DFT results

crystal, case, method, remark, "Ec (intrinsic, max. path slope, forward) [MV/cm]", "homogeneous-switching coercive field from the path's steepest slope, backward [MV/cm]"
polar o-HfO₂ co-doped on the cation sublattice with Si (3.12%) and Ti (3.12%), "0 GPa, one Hf₃₀SiTiO₆₄ quasirandom supercell, spatially uniform +P to −P switching, tetragonal pathway", LDA, the same calculation in r2SCAN+rVV10 missed its lab check; the tetragonal structure is distorted; real films switch at far lower fields, 11.8, 15.8